Compound  Space group  System  Method  Remark  Result
Ca2HgNP  P4/mmm  -  GGA-PBEsol  -  minimum optical phonon frequency ω_min at the Γ point (imaginary modes negative) -26.65 cm-1
BaLaS2F  P4/nmm  +0.5% biaxial strain in the (100) plane  r2SCAN meta-GGA  -  minimum optical phonon frequency ω_min at the Γ point (imaginary modes negative) 16.06 cm-1
Bi3AsSe6  R3m  -  MACE-MPA-0+D3(BJ) (machine-learned potential)  -  E_f -0.36 eV/atom
Ba2TaSnO6  P4/mmm  -1.5% strain applied along the [110] axis  HSE06 hybrid DFT  -  computed band gap 0.00 eV
Na2HfWO6  R-3  -  r2SCAN+D3(BJ)  -  minimum optical phonon frequency ω_min at the Γ point (imaginary modes negative) -26.81 cm-1; relative permittivity εr (electronic contribution, averaged over directions) 4.730; directionally averaged long-wavelength refractive index 2.175; ne − no 0.019
CaAg2SiS4  I222  -  r2SCAN+D3(BJ)  -  volume 20.7 Å3/atom
Sr2AlTaO6  C2/m  -  r2SCAN meta-GGA  doubtful  computed direct band gap 4.114 eV
V5Al  Cmmm  under an applied pressure of 15 GPa  HSE06 hybrid DFT  -  computed band gap 0.00 eV
SrCaGe2Se4  P2/m  +2.4% biaxial strain in the (001) plane, other dimensions held  GGA-PBEsol  without LO-TO splitting  highest Γ-point phonon frequency 193 cm-1
HgSn2ZnSe4  C2/m  -  DFT-LDA  -  volume 22.7 Å3/atom
Mn4ZnGa3Ge4  Amm2  -  GGA-PBEsol  -  net spin moment 0.61 Bohr magnetons per atom
Rb2PdSSe  Imm2  -  r2SCAN+D3(BJ)-ATM  doubtful  hole effective mass mh* harmonically averaged over directions 1.196 m0